In3TiSn2O6 (space group C2/c)
functional: DFT-r2SCAN
remark: doubtful
spin polarisation of the electronic states near the Fermi level: 11.71 %
maximum spin magnetic moment on a single atom: 0.466 μB

CoAg₃Ti₃Al (space group C222, no. 21)
functional: DFT-PBEsol
spin polarisation of the electronic states near the Fermi level: 9.01 %
maximum spin magnetic moment on a single atom: 0.659 μB